First-principles data

We ran optB88-vdW//rev-vdW-DF2 on an adlayer of acac on Al-terminated RuAl(100) (1.61 nm² cell, acac: acetylacetonate) (remark: not checked against measurements; lies above a mixture of thinner and denser layers in rev-vdW-DF2) and found that its adlayer formation energy per adsorbate at 1.2 nm⁻², from CH4(g), H2O(g) and H2(g) is 2.54 eV, its adlayer formation energy per adsorbate at 1.9 nm⁻², from CH4(g), H2O(g) and H2(g) is 2.50 eV and its adlayer formation energy per adsorbate at 4.3 nm⁻², from CH4(g), H2O(g) and H2(g) is 3.24 eV. We ran RPBE//rev-vdW-DF2 on adsorbed CH2CHCH2 on Si-terminated PtSi(011), with lattice axes ordered b < a < c (in-plane cell area 1.58 nm²) (remark: not checked against measurements) and found that its integral formation energy per adsorbate at 0.6 nm⁻², CH4(g)/H2(g) references is 2.68 eV, its integral formation energy per adsorbate at 1.9 nm⁻², CH4(g)/H2(g) references is 2.72 eV, its integral formation energy per adsorbate at 2.5 nm⁻², CH4(g)/H2(g) references is 2.75 eV, its integral formation energy per adsorbate at 3.2 nm⁻², CH4(g)/H2(g) references is 2.84 eV, its integral formation energy per adsorbate at 3.8 nm⁻², CH4(g)/H2(g) references is 2.90 eV and its integral formation energy per adsorbate at 5.1 nm⁻², CH4(g)/H2(g) references is 3.03 eV. We ran rev-vdW-DF2 on OH adsorbed on Rh(111) (in-plane cell area 1.01 nm²) (remark: lies above a mixture of thinner and denser layers in rev-vdW-DF2) and found that its integral formation energy per adsorbate at 6.0 nm⁻², H2O(g)/H2(g) references is -0.04 eV, its integral formation energy per adsorbate at 9.9 nm⁻², H2O(g)/H2(g) references is 0.01 eV and its integral formation energy per adsorbate at 14.9 nm⁻², H2O(g)/H2(g) references is 0.31 eV. We ran rev-vdW-DF2 on atomic I adlayer on Al-terminated Al3Ti(110) (in-plane cell area 1.4 nm²) (remark: not checked against measurements) and found that its E_f per adsorbate at 0.7 nm⁻² (average, referenced to I2(g)) is -1.59 eV, its E_f per adsorbate at 2.1 nm⁻² (average, referenced to I2(g)) is -1.61 eV, its E_f per adsorbate at 2.9 nm⁻² (average, referenced to I2(g)) is -1.61 eV, its E_f per adsorbate at 3.6 nm⁻² (average, referenced to I2(g)) is -1.62 eV, its E_f per adsorbate at 4.3 nm⁻² (average, referenced to I2(g)) is -1.62 eV and its E_f per adsorbate at 5.0 nm⁻² (average, referenced to I2(g)) is -1.56 eV. We ran optB88-vdW//rev-vdW-DF2 on iodine adatom layer on the Ti5Si3(0001) surface exposing both silicon and titanium (in-plane cell area 1.44 nm²) (remark: not checked against measurements; its magnetic state may differ from rev-vdW-DF2's; the program warned about an electronic state) and found that its E_f per adsorbate at 3.5 nm⁻² (average, referenced to I2(g)) is -2.28 eV, its E_f per adsorbate at 5.6 nm⁻² (average, referenced to I2(g)) is -1.83 eV and its E_f per adsorbate at 6.9 nm⁻² (average, referenced to I2(g)) is -1.60 eV. When adsorbed layer of Cl atoms on Ir(111) (in-plane cell area 1.03 nm²) is calculated with RPBE//rev-vdW-DF2, the E_f per adsorbate at 9.7 nm⁻² (average, referenced to Cl2(g)) is -0.90 eV, the E_f per adsorbate at 10.7 nm⁻² (average, referenced to Cl2(g)) is -0.77 eV, the E_f per adsorbate at 11.6 nm⁻² (average, referenced to Cl2(g)) is -0.66 eV and the E_f per adsorbate at 15.5 nm⁻² (average, referenced to Cl2(g)) is -0.08 eV. When an adlayer of TiCp on Si-terminated TiSi(210) (axes b < c < a) (in-plane cell area 1.95 nm²) is calculated with optB88-vdW//rev-vdW-DF2 (remark: not checked against measurements), the average formation energy per adsorbed species at 0.5 per square nanometre, referred to solid titanium and the gases CH4 and H2 is 4.20 eV, the average formation energy per adsorbed species at 1.0 per square nanometre, referred to solid titanium and the gases CH4 and H2 is 4.14 eV, the average formation energy per adsorbed species at 1.5 per square nanometre, referred to solid titanium and the gases CH4 and H2 is 4.15 eV, the average formation energy per adsorbed species at 2.1 per square nanometre, referred to solid titanium and the gases CH4 and H2 is 4.15 eV, the average formation energy per adsorbed species at 2.6 per square nanometre, referred to solid titanium and the gases CH4 and H2 is 4.14 eV and the average formation energy per adsorbed species at 3.1 per square nanometre, referred to solid titanium and the gases CH4 and H2 is 4.13 eV. When the NH2* adlayer on C49-TiSi2(021) (Si termination, a < c < b) (in-plane cell area 1.36 nm²) is calculated with r2SCAN+rVV10//rev-vdW-DF2 (remark: not checked against measurements; the surface itself rearranges), the integral formation energy per adsorbate at 11.1 nm⁻², NH3(g)/H2(g) references is -0.71 eV, the integral formation energy per adsorbate at 11.8 nm⁻², NH3(g)/H2(g) references is -0.65 eV, the integral formation energy per adsorbate at 12.5 nm⁻², NH3(g)/H2(g) references is -0.56 eV and the integral formation energy per adsorbate at 14.7 nm⁻², NH3(g)/H2(g) references is -0.38 eV. We ran r2SCAN+rVV10//rev-vdW-DF2 on the N-terminated (10-11) surface of ε-phase TaN with a layer of adsorbed Br atoms (in-plane cell area 1.12 nm²) (remark: not checked against measurements) and found that its E_f per adsorbate at 0.9 nm⁻² (average, referenced to Br2(g)) is -3.34 eV, its E_f per adsorbate at 1.8 nm⁻² (average, referenced to Br2(g)) is -3.36 eV, its E_f per adsorbate at 3.6 nm⁻² (average, referenced to Br2(g)) is -3.36 eV, its E_f per adsorbate at 4.5 nm⁻² (average, referenced to Br2(g)) is -3.10 eV, its E_f per adsorbate at 5.4 nm⁻² (average, referenced to Br2(g)) is -2.92 eV and its E_f per adsorbate at 6.3 nm⁻² (average, referenced to Br2(g)) is -2.76 eV. We ran rev-vdW-DF2 on CH adsorbed on Co(0001) (in-plane cell area 0.85 nm²) (remark: not checked against measurements) and found that its integral formation energy per adsorbate at 1.2 nm⁻², CH4(g)/H2(g) references is 1.01 eV, its integral formation energy per adsorbate at 4.7 nm⁻², CH4(g)/H2(g) references is 0.97 eV, its integral formation energy per adsorbate at 7.1 nm⁻², CH4(g)/H2(g) references is 0.97 eV, its integral formation energy per adsorbate at 10.6 nm⁻², CH4(g)/H2(g) references is 1.05 eV, its integral formation energy per adsorbate at 14.1 nm⁻², CH4(g)/H2(g) references is 1.16 eV and its integral formation energy per adsorbate at 16.5 nm⁻², CH4(g)/H2(g) references is 1.28 eV. We ran RPBE//rev-vdW-DF2 on an adlayer of CoCp on Co/Si-terminated CoSi2(110) (in-plane cell area 1.21 nm²) (remark: not checked against measurements) and found that its average formation energy per adsorbed species at 0.8 per square nanometre, referred to solid cobalt and the gases CH4 and H2 is 5.79 eV, its average formation energy per adsorbed species at 1.6 per square nanometre, referred to solid cobalt and the gases CH4 and H2 is 5.44 eV, its average formation energy per adsorbed species at 2.5 per square nanometre, referred to solid cobalt and the gases CH4 and H2 is 5.87 eV and its average formation energy per adsorbed species at 3.3 per square nanometre, referred to solid cobalt and the gases CH4 and H2 is 6.28 eV. We ran optB88-vdW//rev-vdW-DF2 on an N,N'-dimethylacetamidinate (Me-amd) adlayer on Ni/Si-terminated NiSi(111) (1.54 nm² cell, Me-amd: N,N'-dimethylacetamidinate) (remark: not checked against measurements) and found that its adlayer formation energy per adsorbate at 0.6 nm⁻², from CH4(g), NH3(g) and H2(g) is 2.22 eV, its adlayer formation energy per adsorbate at 1.3 nm⁻², from CH4(g), NH3(g) and H2(g) is 2.28 eV, its adlayer formation energy per adsorbate at 1.9 nm⁻², from CH4(g), NH3(g) and H2(g) is 2.30 eV, its adlayer formation energy per adsorbate at 2.6 nm⁻², from CH4(g), NH3(g) and H2(g) is 2.34 eV, its adlayer formation energy per adsorbate at 3.2 nm⁻², from CH4(g), NH3(g) and H2(g) is 2.70 eV and its adlayer formation energy per adsorbate at 3.9 nm⁻², from CH4(g), NH3(g) and H2(g) is 3.01 eV.